Calculated properties

At the r2SCAN meta-GGA level, decohesion at a (111) layer of iron atoms substituting for iridium in Ir in Fm-3m, No. 225 (iron sheet concentration 3.91/nm², equivalent to 1 in every 4 primitive planar cells, neutral supercell, split at an interlayer distance of 2.22 Å) shows a max. atomic magnetic moment (rigid cleavage, fully separated) of 3.38 Bohr magnetons.
At the PBEsol on rescaled r2SCAN geometries level, a free-standing 0.39 nm thick (111) film of HfN in Fm-3m (3 atomic layers, both faces Hf-terminated) shows a highest atom-resolved magnetic moment of 0.17 Bohr magnetons, a minimum atomic magnetic moment m_min (negative when opposite to the largest moment) of 0.00 Bohr magnetons and a Σμ_i over all atoms in the 3-atom cell of 0.34 Bohr magnetons.